Computed values

1. (10-10)-oriented ThRhGa surface (#189), 12.3 Å film: r2SCAN average nearest-neighbour interatomic distance 2.728 Å, extent of the slab's atomic coordinates along the surface normal 10.93 Å, shortest interatomic distance d_min 2.611 Å
2. BiSbSeTe2 (#160), freestanding sheet, 2 layers: PBE+D3(BJ) average nearest-neighbour interatomic distance 2.980 Å, thickness between the outermost atoms 17.19 Å, average interlayer spacing 9.851 Å
3. FeNiB2 (Pmn21), (100) surface, 9.2 Å film: PBE (remark: doubtful) average nearest-neighbour interatomic distance 1.942 Å, extent of the slab's atomic coordinates along the surface normal 7.726 Å, shortest interatomic distance d_min 1.789 Å
4. (100)-oriented PtAu5 surface (#12), 21.2 Å film: PBE average nearest-neighbour interatomic distance 2.883 Å, extent of the slab's atomic coordinates along the surface normal 18.90 Å, shortest interatomic distance d_min 2.869 Å
5. ZrPtSi (Pnma), (010) surface, 5.9 Å film: PBE average nearest-neighbour interatomic distance 2.548 Å, extent of the slab's atomic coordinates along the surface normal 4.226 Å, shortest interatomic distance d_min 2.363 Å
6. (110)-oriented InGaAlP3 surface (#20), 10.6 Å film: PBEsol average nearest-neighbour interatomic distance 2.369 Å, extent of the slab's atomic coordinates along the surface normal 9.942 Å, shortest interatomic distance d_min 2.291 Å
7. (100)-oriented HfMoSi surface (#62), 3.5 Å film: PBEsol average nearest-neighbour interatomic distance 2.543 Å, extent of the slab's atomic coordinates along the surface normal 2.259 Å, shortest interatomic distance d_min 2.513 Å
8. (100)-oriented TiNbGeSi3 surface (#5), 4.2 Å film: PBEsol average nearest-neighbour interatomic distance 2.558 Å, extent of the slab's atomic coordinates along the surface normal 2.902 Å, shortest interatomic distance d_min 2.509 Å
9. (100)-oriented LuOs2Si2 surface (#139), 8.2 Å film: PBEsol average nearest-neighbour interatomic distance 2.496 Å, extent of the slab's atomic coordinates along the surface normal 6.363 Å, shortest interatomic distance d_min 2.339 Å
10. LiMg2Sn (Cm), (010) surface, 5.0 Å film: LDA average nearest-neighbour interatomic distance 2.910 Å, extent of the slab's atomic coordinates along the surface normal 3.308 Å, shortest interatomic distance d_min 2.842 Å
11. Ta3B4 (Immm), (010) surface, 4.9 Å film: PBEsol average nearest-neighbour interatomic distance 2.022 Å, extent of the slab's atomic coordinates along the surface normal 3.231 Å, shortest interatomic distance d_min 1.774 Å
12. (010)-oriented GeZrO4 surface (#65), 13.4 Å film: r2SCAN average nearest-neighbour interatomic distance 1.924 Å, extent of the slab's atomic coordinates along the surface normal 12.72 Å, shortest interatomic distance d_min 1.840 Å
13. (010)-oriented TiNb2CN2 surface (#44), 8.7 Å film: PBEsol average nearest-neighbour interatomic distance 2.109 Å, extent of the slab's atomic coordinates along the surface normal 6.688 Å, shortest interatomic distance d_min 2.050 Å
14. AuPb2Sn2 (Aea2), (100) surface, 10.4 Å film: PBE average nearest-neighbour interatomic distance 2.870 Å, extent of the slab's atomic coordinates along the surface normal 9.404 Å, shortest interatomic distance d_min 2.739 Å
15. Cu2Sb-type MnAlGe (P4/nmm), (100) surface, 3.9 Å film: PBEsol average nearest-neighbour interatomic distance 2.498 Å, extent of the slab's atomic coordinates along the surface normal 2.623 Å, shortest interatomic distance d_min 2.492 Å
16. CdInAlO4 (R3m), (11-20) surface, 6.7 Å film: PBE average nearest-neighbour interatomic distance 1.979 Å, extent of the slab's atomic coordinates along the surface normal 5.758 Å, shortest interatomic distance d_min 1.788 Å
17. low cristobalite (SiO2), (100) facet, 5.0 Å film: PBEsol average nearest-neighbour interatomic distance 1.630 Å, extent of the slab's atomic coordinates along the surface normal 2.119 Å, shortest interatomic distance d_min 1.616 Å
18. (010)-oriented CoNiSi2 surface (#26), 11.5 Å film: PBEsol average nearest-neighbour interatomic distance 2.235 Å, extent of the slab's atomic coordinates along the surface normal 10.54 Å, shortest interatomic distance d_min 2.190 Å
19. CuZnAl4 (I422), (100) surface, 6.1 Å film: PBEsol average nearest-neighbour interatomic distance 2.492 Å, extent of the slab's atomic coordinates along the surface normal 4.518 Å, shortest interatomic distance d_min 2.481 Å
20. (100)-oriented HfZrCu surface (#107), 4.7 Å film: PBEsol average nearest-neighbour interatomic distance 2.735 Å, extent of the slab's atomic coordinates along the surface normal 2.991 Å, shortest interatomic distance d_min 2.706 Å
21. (11-20)-oriented GaAlP2 surface (#156), 5.7 Å film: LDA average nearest-neighbour interatomic distance 2.312 Å, extent of the slab's atomic coordinates along the surface normal 4.185 Å, shortest interatomic distance d_min 2.279 Å
22. Cu (Fm-3m), (111) surface, 6.3 Å film: PBE (remark: doubtful) average nearest-neighbour interatomic distance 2.548 Å, shortest interatomic distance d_min 2.548 Å
23. PdNiGe2 (Pmc21), (010) surface, 6.0 Å film: PBEsol average nearest-neighbour interatomic distance 2.411 Å, extent of the slab's atomic coordinates along the surface normal 4.756 Å, shortest interatomic distance d_min 2.397 Å
24. VNi2, (010) film, about 7 Å thick, with Mo for the outermost V: PBE average nearest-neighbour interatomic distance 2.516 Å, thickness between the outermost atoms 5.360 Å, distance from a substituted site to the nearest host atom in the film 2.522 Å
25. (100)-oriented WMoN2 surface (#44), 8.5 Å film: PBEsol average nearest-neighbour interatomic distance 2.109 Å, extent of the slab's atomic coordinates along the surface normal 6.990 Å, shortest interatomic distance d_min 2.061 Å
26. (001)-oriented Pt2Ni3 surface (#12), 4.2 Å film: PBE average nearest-neighbour interatomic distance 2.509 Å, extent of the slab's atomic coordinates along the surface normal 2.921 Å, shortest interatomic distance d_min 2.508 Å
27. (001)-oriented ZrSi2 surface (#63), 9.2 Å film: PBE average nearest-neighbour interatomic distance 2.540 Å, extent of the slab's atomic coordinates along the surface normal 7.608 Å, shortest interatomic distance d_min 2.371 Å
28. (11-20)-oriented Cd2SSe surface (#160), 8.4 Å film: PBEsol average nearest-neighbour interatomic distance 2.509 Å, extent of the slab's atomic coordinates along the surface normal 6.980 Å, shortest interatomic distance d_min 2.464 Å
29. TaMoS4 (#12), freestanding sheet, 2 layers: PBE+D3(BJ) average nearest-neighbour interatomic distance 2.423 Å, thickness between the outermost atoms 9.130 Å, average interlayer spacing 5.986 Å
30. (110)-oriented Fe2CoNi surface (#123), 4.1 Å film: PBEsol average nearest-neighbour interatomic distance 2.357 Å, extent of the slab's atomic coordinates along the surface normal 2.190 Å, shortest interatomic distance d_min 2.349 Å
31. (11-20)-oriented LiSbO3 surface (#148), 5.2 Å film: r2SCAN average nearest-neighbour interatomic distance 1.936 Å, extent of the slab's atomic coordinates along the surface normal 4.594 Å, shortest interatomic distance d_min 1.861 Å
32. Pt2Si (P-62m), (10-10) surface, 22.5 Å film: r2SCAN average nearest-neighbour interatomic distance 2.404 Å, extent of the slab's atomic coordinates along the surface normal 20.91 Å, shortest interatomic distance d_min 2.300 Å